Calculated properties

| Formula | Case | Method | Shortest bond from adsorbate H to surface Ir [Å] |
|---|---|---|---|
| atomic H adsorbed on Ir(111) precovered with 2.9 CH2CHCH2 per nm² | 1.03 nm² cell | rev-vdW-DF2 | 1.61 |